Calculated properties

C (space group Fd-3m), O on C's site, neutral, 2 unpaired electrons
functional: r2SCAN
shortest O–C distance around O (×2): 1.42 angstrom
stretching force constant between oxygen and each of its 2 nearest carbon atoms: 14.9 eV/Å²
3rd to 4th shortest O–C interatomic distance: 2.03 angstrom
O–C bond-stretching force constant k (3rd–4th closest C atoms): 6.2 eV/Å²